Computed values

diplatinum silicide (Pt2Si) (space group I4/mmm), tensile axis ∥ [001], all other σij = 0
functional: DFT-r2SCAN
remark: past the first instability in r2SCAN
transverse strain (along [100], at 17.5% tensile strain): -4.0 %
transverse strain (along [100], at 20% tensile strain): -4.4 %
transverse strain (along [100], at 22.5% tensile strain): -4.8 %
transverse strain (along [100], at 25% tensile strain): -5.1 %
transverse strain (along [100], at 27.5% tensile strain): -5.4 %
transverse strain (along [100], at 30% tensile strain): -5.7 %

amorphous Ga-Zn oxide (Ga:Zn = 1:5), Zn atom (bonded to 4 O; 3.61 Å from the defect) at an O vacancy (charge 0; the missing O was bonded to 1 Ga and 2 Zn; nearest metals Ga at 1.5 Å, Zn at 1.5 Å, Zn at 2.2 Å, Zn at 3.2 Å and Zn at 3.6 Å)
functional: HSE06 on r²SCAN geometries
remark: such values missed their lab check; a learned potential made the glass
quadrupole coupling C_Q of ⁶⁷Zn: -27.8 MHz